Calculated properties

monoclinic Tl2CaCeS4 in P2/m; r2SCAN+rVV10; mean atoms-in-molecules (AIM) basin volume for Tl 29.9 Å3; mean atoms-in-molecules (AIM) basin volume for Ca 13.4 Å3; mean atoms-in-molecules (AIM) basin volume for Ce 18.6 Å3; mean atoms-in-molecules (AIM) basin volume for S 29.9 Å3
Tl4Pa3NbO12 in Im-3m; DFT-r2SCAN; mean atoms-in-molecules (AIM) basin volume for Tl 24.5 Å3; mean atoms-in-molecules (AIM) basin volume for Pa 15.3 Å3; mean atoms-in-molecules (AIM) basin volume for Nb 9.4 Å3; mean atoms-in-molecules (AIM) basin volume for O 13.7 Å3
Sc6C3P in P21/m; DFT-r2SCAN; mean atoms-in-molecules (AIM) basin volume for Sc 11.5 Å3; mean atoms-in-molecules (AIM) basin volume for C 19.9 Å3; mean atoms-in-molecules (AIM) basin volume for P 27.6 Å3
tetragonal CoNi12Ge3 in P4/mmm; DFT-r2SCAN; mean atoms-in-molecules (AIM) basin volume for Co 10.3 Å3; mean atoms-in-molecules (AIM) basin volume for Ni 10.6 Å3; mean atoms-in-molecules (AIM) basin volume for Ge 12.3 Å3
monoclinic NaPdF3 in P21/m; DFT-r2SCAN; mean atoms-in-molecules (AIM) basin volume for Na 8.6 Å3; mean atoms-in-molecules (AIM) basin volume for Pd 16.7 Å3; mean atoms-in-molecules (AIM) basin volume for F 14.5 Å3
monoclinic Nb2PtS5 in C2/m; DFT-r2SCAN; mean atoms-in-molecules (AIM) basin volume for Pt 19.1 Å3; mean atoms-in-molecules (AIM) basin volume for Nb 12.4 Å3; mean atoms-in-molecules (AIM) basin volume for S 21.8 Å3
LaFe4B4 in P42/n; DFT-r2SCAN; mean atoms-in-molecules (AIM) basin volume for La 18.9 Å3; mean atoms-in-molecules (AIM) basin volume for Fe 10.5 Å3; mean atoms-in-molecules (AIM) basin volume for B 9.7 Å3
cubic EuZn13 in Fm-3c; DFT-r2SCAN; mean atoms-in-molecules (AIM) basin volume for Eu 21.1 Å3; mean atoms-in-molecules (AIM) basin volume for Zn 15.2 Å3
monoclinic Ni3PtSi4 in P21/m; DFT-r2SCAN; mean atoms-in-molecules (AIM) basin volume for Ni 12.0 Å3; mean atoms-in-molecules (AIM) basin volume for Pt 19.9 Å3; mean atoms-in-molecules (AIM) basin volume for Si 11.5 Å3
EuCu2Ge2 in I4/mmm; DFT-r2SCAN; mean atoms-in-molecules (AIM) basin volume for Eu 18.9 Å3; mean atoms-in-molecules (AIM) basin volume for Cu 14.6 Å3; mean atoms-in-molecules (AIM) basin volume for Ge 20.1 Å3
AmAsO4 in I41/a; DFT-r2SCAN; mean atoms-in-molecules (AIM) basin volume for Am 16.8 Å3; mean atoms-in-molecules (AIM) basin volume for As 7.0 Å3; mean atoms-in-molecules (AIM) basin volume for O 12.9 Å3
cubic DyBe13 in Fm-3c; DFT-r2SCAN; mean atoms-in-molecules (AIM) basin volume for Dy 15.7 Å3; mean atoms-in-molecules (AIM) basin volume for Be 8.9 Å3
tetragonal ordered W0.75Mo0.25Cr in P4/mmm; DFT-r2SCAN; mean atoms-in-molecules (AIM) basin volume for W 16.7 Å3; mean atoms-in-molecules (AIM) basin volume for Mo 15.7 Å3; mean atoms-in-molecules (AIM) basin volume for Cr 10.9 Å3
Mg2FeIrO6 in R3; r2SCAN+U; mean atoms-in-molecules (AIM) basin volume for Mg 4.6 Å3; mean atoms-in-molecules (AIM) basin volume for Fe 7.8 Å3; mean atoms-in-molecules (AIM) basin volume for Ir 11.4 Å3; mean atoms-in-molecules (AIM) basin volume for O 12.5 Å3
monoclinic Ac2CuPdO6 in P21/c; r2SCAN+U; mean atoms-in-molecules (AIM) basin volume for Cu 8.3 Å3; mean atoms-in-molecules (AIM) basin volume for Pd 10.6 Å3; mean atoms-in-molecules (AIM) basin volume for Ac 20.0 Å3; mean atoms-in-molecules (AIM) basin volume for O 11.7 Å3
rhombohedral RbLi2CeI6 in R3; r2SCAN+U; mean atoms-in-molecules (AIM) basin volume for Rb 30.0 Å3; mean atoms-in-molecules (AIM) basin volume for Li 4.6 Å3; mean atoms-in-molecules (AIM) basin volume for Ce 23.2 Å3; mean atoms-in-molecules (AIM) basin volume for I 55.6 Å3
orthorhombic Hg3CrO5 in Pca21; r2SCAN+U; mean atoms-in-molecules (AIM) basin volume for Hg 22.0 Å3; mean atoms-in-molecules (AIM) basin volume for Cr 6.9 Å3; mean atoms-in-molecules (AIM) basin volume for O 13.8 Å3
monoclinic Ta3VW in C2/m; DFT-r2SCAN; mean atoms-in-molecules (AIM) basin volume for Ta 17.2 Å3; mean atoms-in-molecules (AIM) basin volume for V 12.5 Å3; mean atoms-in-molecules (AIM) basin volume for W 20.2 Å3
monoclinic CeCoGa in C2/m; DFT-r2SCAN; mean atoms-in-molecules (AIM) basin volume for Ce 20.5 Å3; mean atoms-in-molecules (AIM) basin volume for Co 15.0 Å3; mean atoms-in-molecules (AIM) basin volume for Ga 19.0 Å3
K2Ag2PuSe4 in C2/m; r2SCAN+rVV10; mean atoms-in-molecules (AIM) basin volume for K 21.3 Å3; mean atoms-in-molecules (AIM) basin volume for Ag 20.0 Å3; mean atoms-in-molecules (AIM) basin volume for Pu 20.0 Å3; mean atoms-in-molecules (AIM) basin volume for Se 33.5 Å3
monoclinic VNiPt3 in C2/c; DFT-r2SCAN; mean atoms-in-molecules (AIM) basin volume for V 9.0 Å3; mean atoms-in-molecules (AIM) basin volume for Ni 10.6 Å3; mean atoms-in-molecules (AIM) basin volume for Pt 16.8 Å3
triclinic RbInI3 in P-1; r2SCAN+rVV10; mean atoms-in-molecules (AIM) basin volume for Rb 30.5 Å3; mean atoms-in-molecules (AIM) basin volume for In 26.1 Å3; mean atoms-in-molecules (AIM) basin volume for I 54.9 Å3
hexagonal NaMo3Se3 in P63/m; DFT-r2SCAN; mean atoms-in-molecules (AIM) basin volume for Na 10.6 Å3; mean atoms-in-molecules (AIM) basin volume for Mo 14.6 Å3; mean atoms-in-molecules (AIM) basin volume for Se 31.7 Å3
monoclinic Li4FePo3O12 in P2; DFT-r2SCAN; mean atoms-in-molecules (AIM) basin volume for Li 3.3 Å3; mean atoms-in-molecules (AIM) basin volume for Fe 7.7 Å3; mean atoms-in-molecules (AIM) basin volume for Po 12.8 Å3; mean atoms-in-molecules (AIM) basin volume for O 14.9 Å3
monoclinic SrBiGaS4 in P21/m; r2SCAN+rVV10; mean atoms-in-molecules (AIM) basin volume for Sr 19.2 Å3; mean atoms-in-molecules (AIM) basin volume for Bi 22.0 Å3; mean atoms-in-molecules (AIM) basin volume for Ga 11.4 Å3; mean atoms-in-molecules (AIM) basin volume for S 29.4 Å3
CuPd3F9 in Cc; r2SCAN+U; mean atoms-in-molecules (AIM) basin volume for Cu 10.4 Å3; mean atoms-in-molecules (AIM) basin volume for Pd 15.9 Å3; mean atoms-in-molecules (AIM) basin volume for F 13.8 Å3
orthorhombic CuIn2S4 in Imma; DFT-r2SCAN; mean atoms-in-molecules (AIM) basin volume for Cu 11.6 Å3; mean atoms-in-molecules (AIM) basin volume for In 17.2 Å3; mean atoms-in-molecules (AIM) basin volume for S 26.0 Å3
monoclinic Zr2NbC2 in C2/m; DFT-r2SCAN; mean atoms-in-molecules (AIM) basin volume for Zr 13.5 Å3; mean atoms-in-molecules (AIM) basin volume for Nb 19.2 Å3; mean atoms-in-molecules (AIM) basin volume for C 14.0 Å3
tetragonal Sc2Co5GeB2 in P4/mbm; DFT-r2SCAN; mean atoms-in-molecules (AIM) basin volume for Sc 9.3 Å3; mean atoms-in-molecules (AIM) basin volume for Co 12.1 Å3; mean atoms-in-molecules (AIM) basin volume for Ge 14.7 Å3; mean atoms-in-molecules (AIM) basin volume for B 8.3 Å3
monoclinic Na3Ag2Sn4 in C2/m; DFT-r2SCAN; mean atoms-in-molecules (AIM) basin volume for Na 9.8 Å3; mean atoms-in-molecules (AIM) basin volume for Ag 29.8 Å3; mean atoms-in-molecules (AIM) basin volume for Sn 34.4 Å3
CsBaHgBr5 in C2/c; r2SCAN+rVV10; mean atoms-in-molecules (AIM) basin volume for Cs 40.6 Å3; mean atoms-in-molecules (AIM) basin volume for Ba 28.8 Å3; mean atoms-in-molecules (AIM) basin volume for Hg 26.8 Å3; mean atoms-in-molecules (AIM) basin volume for Br 44.8 Å3
Th3Bi2N2 in C2/m; r2SCAN+rVV10; mean atoms-in-molecules (AIM) basin volume for Th 22.4 Å3; mean atoms-in-molecules (AIM) basin volume for Bi 40.2 Å3; mean atoms-in-molecules (AIM) basin volume for N 14.8 Å3